Computed values

We ran MACE-MPA-0 (machine-learned potential) on the Hf-Nb-Mo compound HfNb₂Mo (space group Immm, #71) and found that its min. optical phonon freq. at Γ (imag. as negative) is 121.4 cm⁻¹.
We ran SevenNet-l3i5 (machine-learned potential) on the calcium iron platinum silicide CaFePtSi₂ (space group I4̄m2, #119) and found that its min. optical phonon freq. at Γ (imag. as negative) is 125.7 cm⁻¹.
We ran MACE-MPA-0 (machine-learned potential) on Ge5SnS5Se (space group P3m1) and found that its min. optical phonon freq. at Γ (imag. as negative) is 32.55 cm⁻¹.
We ran DFT-PBEsol on the Fe-Co-Pd-Ni compound Fe₄CoPd₂Ni (space group I4/mmm, #139) and found that its min. optical phonon freq. at Γ (imag. as negative) is 88.28 cm⁻¹.
We ran MACE-MPA-0 (machine-learned potential) on Ru3Ir2Co2 (space group R-3m) and found that its min. optical phonon freq. at Γ (imag. as negative) is 52.78 cm⁻¹.
We ran DFT-PBEsol on a nanosheet of Bi₂O₂ClBr (biaxially strained in plane by +2%) and found that its min. optical phonon freq. at Γ (imag. as negative) is 52.55 cm⁻¹.
We ran DFT-PBEsol on In₃NaAs₂S₂ (space group P4̄m2, #115) and found that its min. optical phonon freq. at Γ (imag. as negative) is 39.24 cm⁻¹.
When the V-Ta-Fe compound VTaFe₄ (space group F4̄3m, #216) is calculated with SevenNet-0 (machine-learned potential), the min. optical phonon freq. at Γ (imag. as negative) is 98.17 cm⁻¹.